When RhPb2 on β-Ga2O3(100) is calculated with r²SCAN, the interfacial energy σ is 0.98 J/m^2.
When Al(111) on a LaScO3(100) substrate is calculated with r2SCAN+rVV10 (remark: this method failed its lab check), the separation work is 1.19 J/m^2, the adhesion work (no more than twice the surface energy of the metal) is 1.19 J/m^2 and the contact angle θ is 81 °.
When P-4m2 InGaAs2(100) [zincblende (110)] on I-42d AgInSe2(110) is calculated with r2SCAN+rVV10 (remark: not checked against measurements), the band offset VBM(InGaAs2) − VBM(AgInSe2) is 0.39 eV and the band offset CBM(InGaAs2) − CBM(AgInSe2) is 0.28 eV.
We ran r²SCAN on crystalline W3HfN4 on top of amorphous Al2O3, with 7 interfacial O atoms per nm² (remark: a learned potential made the glass) and found that its vacuum work function of the electrode cleaved from the insulator is 5.772 eV.
We ran r2SCAN+rVV10 on C2/c PrNbO4(110) on Pn-3m Ag2O(100) and found that its shortest distance across the interface is 2.19 angstrom and its interfacial dipole shift is -1.00 eV.
We ran r2SCAN+rVV10 on a SrN2O6(100)/Ag2O3(010) junction and found that its ideal work of separation (W_sep) is 0.73 J/m^2, its shortest distance across the interface is 2.07 angstrom and its interfacial dipole shift is 1.50 eV.
When W(110) on InTaO4(010) (wolframite structure) is calculated with r2SCAN+rVV10, the interfacial distance is 1.89 angstrom.
When the PtSeTe/ZrSSe vdW heterojunction is calculated with HSE06 with r2SCAN's spin-orbit shift (remark: unreliable, as it has next to no gap), the computed band gap Eg of ZrSSe is 1.376 eV and the computed band gap Eg of PtSeTe is 1.131 eV.
We ran r2SCAN+rVV10 on Mg(0001) on a Sc2O3(110) substrate (remark: this method failed a lab check: a work of adhesion's change between two substrates) and found that its separation work is 0.84 J/m^2, its adhesion work (no more than twice the surface energy of the metal) is 0.84 J/m^2 and its contact angle θ is 75 °.
We ran r2SCAN+rVV10 with HSE06 band edges on Ir(001) on LiCl(110) (rock salt structure) and found that its n-type SBH is 4.07 eV.
When crystalline Re on top of amorphous HfO2, with 2 interfacial O atoms per nm² is calculated with r²SCAN (remark: a learned potential made the glass; this method failed its lab check), the effective work function is 4.406 eV.
We ran r2SCAN+rVV10 on Cmcm ZrSi2(010) on I41/a BaAu2O4(112) (remark: this method failed a lab check: work of separation) and found that its ideal work of separation (W_sep) is 5.34 J/m^2.
When Pd(111) on LaScO3(100) (orthorhombic perovskite structure) is calculated with r2SCAN+rVV10 (remark: this method failed a lab check: a work of adhesion's change between two substrates), the separation work is 1.45 J/m^2, the adhesion work (no more than twice the surface energy of the metal) is 1.45 J/m^2 and the contact angle θ is 103 °.
We ran r2SCAN+rVV10 on Fm-3m ZrC(100) on Fm-3m YP(100) and found that its ideal work of separation (W_sep) is 1.05 J/m^2, its shortest distance across the interface is 1.84 angstrom and its Φ(ZrC) − Φ(YP) is 0.17 eV.
When Pd2Ga on SiGe(001) is calculated with r²SCAN, the interfacial energy σ is 0.48 J/m^2.
When Y on InGaP2(001) is calculated with r2SCAN with HSE06 band edges (remark: this method failed a lab check: a barrier's change between two contacts on one III–V crystal; this method failed a lab check: a barrier's change between two nitrides or other such compounds on Si or Ge), the n-type SBH is 0.15 eV and the p-type SBH is 1.58 eV.
We ran r2SCAN+rVV10 on a Ti5Al2C3(0001)/AgInSe2(103) junction (remark: this method failed a lab check: work of separation) and found that its ideal work of separation (W_sep) is 3.18 J/m^2.
When Cmce LaOS(110) on Immm Sr2PdO3(001) is calculated with r2SCAN+rVV10 with HSE06 band edges, the band offset VBM(LaOS) − VBM(Sr2PdO3) is 0.89 eV and the band offset CBM(LaOS) − CBM(Sr2PdO3) is 1.37 eV.
We ran r2SCAN+rVV10 with HSE06 band edges on a film of SiS2(100) on hexagonal MoTe2(0001) and found that its band offset VBM(SiS2) − VBM(MoTe2) is -1.77 eV and its band offset CBM(SiS2) − CBM(MoTe2) is 0.90 eV.
When RuSc on top of amorphous ZrO2 is calculated with r²SCAN (remark: a learned potential made the glass), the vacuum work function of the electrode cleaved from the insulator is 3.319 eV and the work of separation W_sep without relaxation is 4.328 J/m^2.
When As_Si at the WSi2(110)/Si(001) interface (0.56 × 10¹⁴ atoms per square centimeter) is calculated with r²SCAN (remark: a nearly equal site gives another shift; an idealized interface; this method failed its lab check), the electron barrier change due to interface doping, ΦBn(doped) − ΦBn(clean) is -0.09 eV.
We ran r2SCAN with hybrid band edges on 4H-SiC covered by amorphous Y0.9Ba0.1O0.88N0.38 (remark: a learned potential made the glass; this method failed a lab check: barrier for electrons) and found that its conduction band offset (CBO, Y0.9Ba0.1O0.88N0.38 relative to 4H-SiC) is -0.106 eV.
We ran r2SCAN+rVV10 on W(110) on a Li3PO4(110) substrate and found that its interfacial distance is 2.37 angstrom.
When EuSi2 on Si(110), with interfacial B is calculated with r2SCAN with HSE06 band edges (remark: this method failed its lab check), the n-type SBH is 0.45 eV and the p-type SBH is 0.67 eV.